Calculated properties

Within RPBE on rescaled r2SCAN geometries, one additional Cl atom incorporated in an amorphous Ta₇₅Si₂₅ matrix (in one cell, at the most stable site, with nearby atoms Ta 2.41, Ta 2.42, Ta 2.45, Ta 2.54, Ta 2.57, Si 2.74, Si 2.75 Å away, without zero-point energy) (remark: not checked against measurements; a most stable site has a host atom moved to another place, and a lower one may have been missed; a learned potential made the glass) is found to have a solution energy at the most stable site (per atom, from Cl2 gas) of 1.01 eV.